Relaxed structures from a DFT study of H2O adsorbed on Ir(211) precovered with 12.8 F per nm²

They can include metastable forms and reference structures, such as a clean host or a free molecule. Learned potentials proposed many of the starting structures, and made any amorphous part.

A slab (F14H2Ir72O), relaxed in rev-vdW-DF2 with the first 36 atoms held:
89
Lattice="10.5678 0 0 -2.1136 10.3543 0 0 0 25" pbc="T T F"
Ir 9.511 0.863 6
Ir 7.397 2.589 6
Ir 5.284 4.314 6
Ir 3.17 6.04 6
Ir 1.057 7.766 6
Ir -1.057 9.492 6
Ir 3.523 0 6.788
Ir 1.409 1.726 6.788
Ir -0.705 3.451 6.788
Ir 7.75 5.177 6.788
Ir 5.636 6.903 6.788
Ir 3.523 8.629 6.788
Ir 5.988 0.863 7.575
Ir 3.875 2.589 7.575
Ir 1.761 4.314 7.575
Ir -0.352 6.04 7.575
Ir 8.102 7.766 7.575
Ir 5.988 9.492 7.575
Ir 0 0 8.363
Ir 8.454 1.726 8.363
Ir 6.341 3.451 8.363
Ir 4.227 5.177 8.363
Ir 2.114 6.903 8.363
Ir 0 8.629 8.363
Ir 2.466 0.863 9.151
Ir 0.352 2.589 9.151
Ir 8.806 4.314 9.151
Ir 6.693 6.04 9.151
Ir 4.579 7.766 9.151
Ir 2.466 9.492 9.151
Ir 7.045 0 9.938
Ir 4.932 1.726 9.938
Ir 2.818 3.451 9.938
Ir 0.705 5.177 9.938
Ir -1.409 6.903 9.938
Ir 7.045 8.629 9.938
Ir 9.499 0.856 10.675
Ir 7.373 2.585 10.708
Ir 5.265 4.293 10.74
Ir 3.16 6.018 10.727
Ir 1.058 7.741 10.701
Ir -1.065 9.474 10.69
Ir 1.393 1.695 11.499
Ir 9.848 3.425 11.498
Ir 7.745 5.173 11.516
Ir 5.644 6.894 11.511
Ir 3.508 8.61 11.499
Ir 1.387 10.337 11.492
Ir 5.977 0.875 12.331
Ir 1.778 4.268 12.313
Ir -0.352 6.021 12.309
Ir 5.979 9.509 12.288
Ir 3.865 2.583 12.374
Ir 8.125 7.775 12.363
Ir 8.441 1.719 13.019
Ir 0.004 8.606 13.035
Ir 8.442 10.34 12.998
Ir 6.391 3.512 13.061
Ir 4.285 5.251 13.07
Ir 2.141 6.931 13.053
Ir 2.432 0.819 13.805
Ir 0.321 2.528 13.793
Ir 8.839 4.297 13.798
Ir 6.753 6.102 13.815
Ir 4.604 7.817 13.782
Ir 2.431 9.499 13.804
Ir 0.652 5.054 14.547
Ir 7.079 0.053 14.558
Ir 4.866 1.597 14.619
Ir 2.652 3.311 14.64
Ir -1.23 6.88 14.619
Ir 7.027 8.822 14.572
F 6.08 3.221 15.104
F 3.968 4.884 15.096
F 1.911 6.613 15.219
F -0.145 1.947 15.579
F 8.51 3.874 15.644
F 2.062 0.202 15.675
F 6.498 5.828 15.696
F 4.314 7.525 15.672
F 8.595 8.442 15.821
O 2.004 9.11 15.84
H 1.933 8.132 15.98
H 1.118 9.566 16.022
F 6.04 0.79 16.198
F 3.726 2.38 16.195
F 1.491 4.127 16.223
F 6.153 9.641 16.222
F -0.701 6.319 16.402

A slab (F14H2Ir72O), relaxed in rev-vdW-DF2 with the first 36 atoms held:
89
Lattice="10.5678 0 0 -2.1136 10.3543 0 0 0 25" pbc="T T F"
Ir 9.511 0.863 6
Ir 7.397 2.589 6
Ir 5.284 4.314 6
Ir 3.17 6.04 6
Ir 1.057 7.766 6
Ir -1.057 9.492 6
Ir 3.523 0 6.788
Ir 1.409 1.726 6.788
Ir -0.705 3.451 6.788
Ir 7.75 5.177 6.788
Ir 5.636 6.903 6.788
Ir 3.523 8.629 6.788
Ir 5.988 0.863 7.575
Ir 3.875 2.589 7.575
Ir 1.761 4.314 7.575
Ir -0.352 6.04 7.575
Ir 8.102 7.766 7.575
Ir 5.988 9.492 7.575
Ir 0 0 8.363
Ir 8.454 1.726 8.363
Ir 6.341 3.451 8.363
Ir 4.227 5.177 8.363
Ir 2.114 6.903 8.363
Ir 0 8.629 8.363
Ir 2.466 0.863 9.151
Ir 0.352 2.589 9.151
Ir 8.806 4.314 9.151
Ir 6.693 6.04 9.151
Ir 4.579 7.766 9.151
Ir 2.466 9.492 9.151
Ir 7.045 0 9.938
Ir 4.932 1.726 9.938
Ir 2.818 3.451 9.938
Ir 0.705 5.177 9.938
Ir -1.409 6.903 9.938
Ir 7.045 8.629 9.938
Ir 9.485 0.857 10.712
Ir 7.374 2.567 10.738
Ir 5.269 4.289 10.736
Ir 3.171 6.014 10.706
Ir 1.051 7.752 10.681
Ir -1.07 9.486 10.677
Ir 1.387 1.701 11.5
Ir 9.857 3.44 11.51
Ir 7.748 5.174 11.504
Ir 5.618 6.892 11.511
Ir 3.505 8.609 11.496
Ir 1.388 10.328 11.493
Ir 3.88 2.563 12.35
Ir 1.768 4.293 12.31
Ir -0.334 6.045 12.326
Ir 8.095 7.781 12.3
Ir 5.972 9.498 12.344
Ir 5.972 0.86 12.358
Ir 2.111 6.892 13.028
Ir -0.013 8.612 12.997
Ir 8.441 10.343 13.029
Ir 8.498 1.781 13.061
Ir 6.4 3.526 13.065
Ir 4.266 5.223 13.06
Ir 2.431 0.812 13.798
Ir 0.378 2.573 13.797
Ir 8.858 4.367 13.798
Ir 6.732 6.098 13.79
Ir 4.538 7.783 13.799
Ir 2.413 9.45 13.818
Ir 4.802 1.581 14.627
Ir 2.733 3.333 14.601
Ir 0.8 5.195 14.574
Ir -1.357 7.027 14.56
Ir 7.094 8.685 14.584
Ir 4.833 10.245 14.618
F 8.193 1.492 15.106
F 6.095 3.162 15.092
F 4.034 4.877 15.114
F 0.034 2.122 15.636
F 4.121 7.366 15.646
F 2.021 0.189 15.668
F 8.632 4.103 15.69
F 6.47 5.79 15.667
O 1.887 9.009 15.833
F 0.293 6.761 15.93
H 1.633 8.066 15.972
H 1.053 9.568 15.999
F 5.846 0.665 16.227
F 3.674 2.391 16.227
F 1.566 4.339 16.235
F 8.314 7.936 16.183
F 6.028 9.39 16.189

A slab (F14H2Ir72O), relaxed in rev-vdW-DF2 with the first 36 atoms held:
89
Lattice="10.5678 0 0 -2.1136 10.3543 0 0 0 25" pbc="T T F"
Ir 9.511 0.863 6
Ir 7.397 2.589 6
Ir 5.284 4.314 6
Ir 3.17 6.04 6
Ir 1.057 7.766 6
Ir -1.057 9.492 6
Ir 3.523 0 6.788
Ir 1.409 1.726 6.788
Ir -0.705 3.451 6.788
Ir 7.75 5.177 6.788
Ir 5.636 6.903 6.788
Ir 3.523 8.629 6.788
Ir 5.988 0.863 7.575
Ir 3.875 2.589 7.575
Ir 1.761 4.314 7.575
Ir -0.352 6.04 7.575
Ir 8.102 7.766 7.575
Ir 5.988 9.492 7.575
Ir 0 0 8.363
Ir 8.454 1.726 8.363
Ir 6.341 3.451 8.363
Ir 4.227 5.177 8.363
Ir 2.114 6.903 8.363
Ir 0 8.629 8.363
Ir 2.466 0.863 9.151
Ir 0.352 2.589 9.151
Ir 8.806 4.314 9.151
Ir 6.693 6.04 9.151
Ir 4.579 7.766 9.151
Ir 2.466 9.492 9.151
Ir 7.045 0 9.938
Ir 4.932 1.726 9.938
Ir 2.818 3.451 9.938
Ir 0.705 5.177 9.938
Ir -1.409 6.903 9.938
Ir 7.045 8.629 9.938
Ir 9.5 0.857 10.674
Ir 7.377 2.585 10.713
Ir 5.268 4.304 10.728
Ir 3.153 6.019 10.735
Ir 1.058 7.738 10.712
Ir -1.061 9.475 10.688
Ir 1.393 1.696 11.496
Ir 9.846 3.429 11.506
Ir 7.746 5.172 11.514
Ir 5.631 6.892 11.509
Ir 3.499 8.613 11.516
Ir 1.394 10.328 11.501
Ir 3.876 2.554 12.29
Ir 1.779 4.271 12.303
Ir -0.364 6.028 12.31
Ir 5.976 9.504 12.283
Ir 5.985 0.868 12.36
Ir 8.117 7.778 12.351
Ir 8.448 1.713 13.024
Ir -0.001 8.598 13.032
Ir 8.438 10.351 12.987
Ir 6.387 3.506 13.055
Ir 4.276 5.247 13.075
Ir 2.133 6.924 13.09
Ir 2.425 0.834 13.796
Ir 0.346 2.553 13.806
Ir 8.846 4.314 13.806
Ir 6.737 6.086 13.806
Ir 4.617 7.816 13.787
Ir 2.429 9.505 13.805
Ir 7.113 0.033 14.59
Ir 4.799 1.634 14.619
Ir 2.725 3.327 14.559
Ir 0.673 5.049 14.566
Ir -1.3 6.89 14.627
Ir 7.051 8.813 14.565
F 6.049 3.231 15.097
F 3.936 4.902 15.13
F 1.903 6.591 15.186
F 2.003 0.32 15.604
F 8.461 3.823 15.641
F -0.052 2.098 15.702
F 6.449 5.787 15.677
F 4.353 7.502 15.663
F 8.725 8.64 15.707
F 2.103 9.094 15.655
F 6.05 0.832 16.151
F 3.617 2.432 16.212
F 6.141 9.615 16.229
H 0.062 3.565 16.531
F 9.226 6.343 16.505
O 0.383 4.514 16.568
H -0.39 5.101 16.836

A slab (F14H2Ir72O), relaxed in rev-vdW-DF2 with the first 36 atoms held:
89
Lattice="10.5678 0 0 -2.1136 10.3543 0 0 0 25" pbc="T T F"
Ir 9.511 0.863 6
Ir 7.397 2.589 6
Ir 5.284 4.314 6
Ir 3.17 6.04 6
Ir 1.057 7.766 6
Ir -1.057 9.492 6
Ir 3.523 0 6.788
Ir 1.409 1.726 6.788
Ir -0.705 3.451 6.788
Ir 7.75 5.177 6.788
Ir 5.636 6.903 6.788
Ir 3.523 8.629 6.788
Ir 5.988 0.863 7.575
Ir 3.875 2.589 7.575
Ir 1.761 4.314 7.575
Ir -0.352 6.04 7.575
Ir 8.102 7.766 7.575
Ir 5.988 9.492 7.575
Ir 0 0 8.363
Ir 8.454 1.726 8.363
Ir 6.341 3.451 8.363
Ir 4.227 5.177 8.363
Ir 2.114 6.903 8.363
Ir 0 8.629 8.363
Ir 2.466 0.863 9.151
Ir 0.352 2.589 9.151
Ir 8.806 4.314 9.151
Ir 6.693 6.04 9.151
Ir 4.579 7.766 9.151
Ir 2.466 9.492 9.151
Ir 7.045 0 9.938
Ir 4.932 1.726 9.938
Ir 2.818 3.451 9.938
Ir 0.705 5.177 9.938
Ir -1.409 6.903 9.938
Ir 7.045 8.629 9.938
Ir 9.499 0.855 10.681
Ir 7.376 2.588 10.716
Ir 5.262 4.293 10.746
Ir 3.154 6.021 10.745
Ir 1.045 7.744 10.748
Ir -1.055 9.471 10.711
Ir 1.379 1.707 11.475
Ir 9.833 3.427 11.503
Ir 7.735 5.161 11.514
Ir 5.628 6.884 11.514
Ir 3.51 8.609 11.511
Ir 1.41 10.329 11.48
Ir 5.984 0.853 12.296
Ir 3.87 2.595 12.294
Ir 1.739 4.283 12.3
Ir -0.369 6.012 12.302
Ir 8.091 7.765 12.296
Ir 5.988 9.495 12.287
Ir 8.444 1.699 13.025
Ir 8.447 10.346 13.04
Ir 6.371 3.485 13.101
Ir 4.253 5.226 13.11
Ir 2.146 6.928 13.106
Ir 0.027 8.659 13.105
Ir 2.451 0.883 13.748
Ir 0.35 2.551 13.829
Ir 8.841 4.307 13.822
Ir 6.74 6.082 13.809
Ir 4.63 7.828 13.796
Ir 2.482 9.538 13.802
Ir 7.111 0.077 14.57
Ir 4.848 1.645 14.573
Ir 2.725 3.325 14.577
Ir 0.661 5.102 14.565
Ir 9.136 6.877 14.572
Ir 7.101 8.727 14.569
F 6.09 3.198 15.169
F 3.974 4.874 15.172
F 1.915 6.629 15.182
F -0.255 8.491 15.213
F 8.531 3.732 15.686
F 6.391 5.731 15.657
F 4.407 7.552 15.684
F 2.216 9.126 15.658
O -0.079 2.088 15.855
H 9.713 2.688 16.089
F 7.399 0.539 16.37
F 4.625 1.355 16.436
H 0.719 2.393 16.381
F 0.41 4.795 16.433
F 8.876 6.557 16.416
F 7.414 9.031 16.396
F 2.333 2.943 16.454

A slab (F14Ir72), relaxed in rev-vdW-DF2 with the first 36 atoms held:
86
Lattice="10.5678 0 0 -2.1136 10.3543 0 0 0 25" pbc="T T F"
Ir 9.511 0.863 6
Ir 7.397 2.589 6
Ir 5.284 4.314 6
Ir 3.17 6.04 6
Ir 1.057 7.766 6
Ir -1.057 9.492 6
Ir 3.523 0 6.788
Ir 1.409 1.726 6.788
Ir -0.705 3.451 6.788
Ir 7.75 5.177 6.788
Ir 5.636 6.903 6.788
Ir 3.523 8.629 6.788
Ir 5.988 0.863 7.575
Ir 3.875 2.589 7.575
Ir 1.761 4.314 7.575
Ir -0.352 6.04 7.575
Ir 8.102 7.766 7.575
Ir 5.988 9.492 7.575
Ir 0 0 8.363
Ir 8.454 1.726 8.363
Ir 6.341 3.451 8.363
Ir 4.227 5.177 8.363
Ir 2.114 6.903 8.363
Ir 0 8.629 8.363
Ir 2.466 0.863 9.151
Ir 0.352 2.589 9.151
Ir 8.806 4.314 9.151
Ir 6.693 6.04 9.151
Ir 4.579 7.766 9.151
Ir 2.466 9.492 9.151
Ir 7.045 0 9.938
Ir 4.932 1.726 9.938
Ir 2.818 3.451 9.938
Ir 0.705 5.177 9.938
Ir -1.409 6.903 9.938
Ir 7.045 8.629 9.938
Ir 9.499 0.855 10.683
Ir 7.374 2.587 10.721
Ir 5.263 4.291 10.745
Ir 3.15 6.018 10.741
Ir 1.045 7.746 10.747
Ir -1.055 9.467 10.715
Ir 1.393 1.704 11.446
Ir 9.829 3.439 11.488
Ir 7.736 5.16 11.519
Ir 5.631 6.888 11.511
Ir 3.512 8.61 11.514
Ir 1.411 10.328 11.488
Ir 5.98 0.854 12.302
Ir 3.866 2.605 12.312
Ir 1.766 4.304 12.313
Ir -0.36 6.008 12.314
Ir 8.092 7.762 12.299
Ir 5.988 9.494 12.29
Ir 8.453 1.702 13.044
Ir 6.367 3.479 13.103
Ir 4.262 5.236 13.081
Ir 2.146 6.931 13.097
Ir 0.026 8.656 13.111
Ir 8.446 10.353 13.059
Ir 2.423 0.881 13.751
Ir 0.351 2.547 13.759
Ir 8.838 4.288 13.823
Ir 6.738 6.082 13.812
Ir 4.633 7.829 13.8
Ir 2.482 9.53 13.805
Ir 7.113 0.082 14.571
Ir 4.834 1.634 14.577
Ir 2.661 3.265 14.625
Ir 0.626 5.033 14.588
Ir 9.134 6.864 14.575
Ir 7.103 8.727 14.569
F 3.95 4.864 15.101
F 1.898 6.591 15.15
F 6.062 3.2 15.164
F -0.249 8.471 15.215
F 8.499 3.74 15.635
F 6.376 5.727 15.652
F 4.387 7.518 15.675
F 2.215 9.102 15.654
F 7.298 0.397 16.408
F 4.628 1.322 16.433
F 8.865 6.549 16.414
F 7.378 8.981 16.407
F 2.536 3.101 16.509
F 0.399 4.8 16.451
